Calculated properties

| Crystal | Symmetry | Case | Method | Remark | Result |
|---|---|---|---|---|---|
| (010)-oriented HfZr₂N surface | #71 | film 10.9 angstroms in thickness | DFT-HSE06 | - | density of states within about 0.2 eV of the Fermi energy 0.519 states/eV per atom |
| Nb6GaGe | Pm-3 | - | DFT-HSE06 | doubtful: it includes the strain energy of another functional's geometry | energy of mixing ΔE_mix (reference states: Nb₃Ge and Nb₃Ga, both in space group Pm3̄n) 5.134 meV atom⁻¹ |
| ordered FeTe₀.₂₅Se₀.₇₅S | #8 | - | DFT-r2SCAN | - | avg. distance from Se to its 4 NNs 2.379 angstrom; avg. distance from Te to its 4 NNs 2.451 angstrom |
| Fe4CoGa2 | R-3m | (0001) surface, 11.6 Å film | DFT-PBEsol | - | avg. NN distance rNN 2.364 angstrom; slab thickness between the outermost nuclei 10.45 angstrom; minimum nearest-neighbour distance 2.317 angstrom |
| WCrMn₄ | #216 | neutral manganese-on-tungsten antisite, periodic cell with 24 atoms | DFT-HSE06 | doubtful | net spin magnetisation per cell 34.52 μB |
| Bi4Si3O12 | I-43d | Re substituting for Bi, 1 in 8 | DFT-PBEsol | - | computed HOMO-LUMO gap 0.233 eV |
| MgCd₂Te₃ | #9 | - | DFT-PBEsol | - | cell volume per atom 33.9 A^3/atom |
| Rb₅CuSb₂ | #166 | - | DFT-PBEsol | - | heat of formation -0.32 eV/atom |
| Co3Pd2Ni3 | R3m | (11-20) surface, 5.1 Å film | r2SCAN+rVV10 | - | density of states within about 0.2 eV of the Fermi energy 0.762 states/eV per atom; spin polarisation in the vicinity of the Fermi level -61.61 %; max. atomic spin moment ms 2.140 μB |
| Be2CdHgTe4 | I-4 | neutral Hg vacancy, 40-atom cell, from the pure elements | DFT-r2SCAN | - | energy of formation 2.09 eV |
| V5RhPt4 | P4/mmm | - | PET-OMat-S (machine-learned potential) | - | frequency of the lowest Γ-point optical mode (negative values denote imaginary frequencies) 50.96 1/cm |
| YNiAu | #14 | - | DFT-r2SCAN | - | cell volume per atom 18.6 A^3/atom |
| Zr₂AuAl₂ | #12 | cadmium atom occupying a gold lattice site, 1 out of 6 | DFT-PBEsol | - | density of states within about 0.4 eV of the Fermi energy 0.610 states/eV per atom |
| (110)-oriented Hf₄MoPd₃ surface | #123 | film 6.9 angstroms in thickness | DFT-r2SCAN | doubtful | density of states within about 0.2 eV of the Fermi energy 1.004 states/eV per atom |
| (112̄0)-oriented In₅NP₂Sb₂ surface | #160 | film 8.4 angstroms in thickness | HSEsol | - | computed Eg (direct) 0.932 eV |
| (100)-oriented PdAuAgIn surface | #119 | film 10.4 angstroms in thickness | DFT-r2SCAN | - | avg. NN distance rNN 2.809 angstrom; slab thickness between the outermost nuclei 8.845 angstrom; minimum nearest-neighbour distance 2.756 angstrom |
| (110)-oriented Ti₂TaSb surface | #123 | film 7.3 angstroms in thickness | SevenNet-0 (machine-learned potential) | - | surface energy per unit area 1.23 J/m² |
| Fe₂Al | #139 | - | DFT-PBEsol | doubtful: it relaxed to a cell whose proportions differ from the given one's by over 8% | net spin moment 1.17 μB/atom |
| In5As2Sb3 | R-3m | - | HISS | - | density of states within about 0.2 eV of the Fermi energy 0.449 states/eV per atom |
| (110)-oriented TiPtCuAl surface | #216 | film 4.3 angstroms in thickness | PBEsol+DMFT | - | largest lasting magnetic moment of any d shell in the paramagnetic regime 0.373 μB; largest instantaneous d-electron local moment 1.654 μB; quasiparticle mass renormalization 1.256 |
| ScCuIn | P-62m | - | DFT-r2SCAN | - | heat of formation -0.45 eV/atom |
| (100)-oriented CaAg₂Sn surface | #59 | film 12.2 angstroms in thickness | LDA (VWN) | doubtful: it includes the strain energy of another functional's geometry | surface energy per unit area 0.93 J/m² |
| Zr7C3N4 | Cm | As substituting for N (site 2 of 4), 1 in 12 | DFT (LDA) | - | density of states within about 0.4 eV of the Fermi energy 0.266 states/eV per atom |
| Mg₂ZnSb₂ | #156 | gallium atom occupying a zinc lattice site, 1 out of 9 | DFT-PBEsol | - | density of states within about 0.4 eV of the Fermi energy 0.151 states/eV per atom |